{"formula": "calcium copper nickel nitride Ca3CuNi2N3", "sg": "Cccm, orthorhombic", "xc": "GGA-PBEsol", "shear modulus μ [GPa]": 56, "tensile modulus [GPa]": 145}
{"formula": "strontium yttrium ruthenium oxide Sr3YRuO6", "sg": "R-3c, rhombohedral", "xc": "r²SCAN", "shear modulus μ [GPa]": 58, "tensile modulus [GPa]": 148}
{"formula": "Ag2GaIO6", "sg": "R3, rhombohedral", "xc": "r2SCAN+rVV10", "shear modulus μ [GPa]": 16, "tensile modulus [GPa]": 47}
{"formula": "CdZn2TeSe2", "sg": "Cmc21", "xc": "r2SCAN+rVV10", "shear modulus μ [GPa]": 22, "tensile modulus [GPa]": 58}
{"formula": "TaNi4CuZn2Al2", "sg": "R-3m, rhombohedral", "xc": "r²SCAN", "shear modulus μ [GPa]": 50, "tensile modulus [GPa]": 137}
{"formula": "Mn3Ir25", "sg": "R3", "xc": "r²SCAN", "shear modulus μ [GPa]": 210, "tensile modulus [GPa]": 521}
{"formula": "intermetallic Ti2Co3IrIn2", "sg": "Pn-3m, cubic", "xc": "GGA-PBEsol", "shear modulus μ [GPa]": 66, "tensile modulus [GPa]": 178}
{"formula": "YZrO2N", "sg": "Pna2_1, orthorhombic", "xc": "r²SCAN", "shear modulus μ [GPa]": 98, "tensile modulus [GPa]": 251}
{"formula": "HfN2", "sg": "Pa-3", "xc": "r²SCAN", "shear modulus μ [GPa]": 116, "tensile modulus [GPa]": 302}
{"formula": "CaNdCo2", "sg": "R3m", "xc": "r²SCAN", "shear modulus μ [GPa]": 18, "tensile modulus [GPa]": 47}
{"formula": "MgFeCo2", "sg": "R3m", "xc": "r²SCAN", "shear modulus μ [GPa]": 56, "tensile modulus [GPa]": 147}
{"formula": "NiB2O4", "sg": "C2/c", "xc": "r2SCAN+U", "shear modulus μ [GPa]": 124.9, "tensile modulus [GPa]": 313}
{"formula": "LiBe4In4Al5Si6N20", "sg": "Pc, monoclinic", "xc": "r²SCAN", "shear modulus μ [GPa]": 122, "tensile modulus [GPa]": 304}
{"formula": "Hg3BeSe4", "sg": "I-42m", "xc": "r2SCAN+rVV10", "shear modulus μ [GPa]": 19, "tensile modulus [GPa]": 51}
{"formula": "SrBr2Cl4", "sg": "Cmce, orthorhombic", "xc": "r2SCAN+rVV10", "shear modulus μ [GPa]": 8, "tensile modulus [GPa]": 22}
{"formula": "zirconium titanium manganese germanide ZrTiMn2Ge2", "sg": "Pmc2_1, orthorhombic", "xc": "r²SCAN", "shear modulus μ [GPa]": 82, "tensile modulus [GPa]": 199}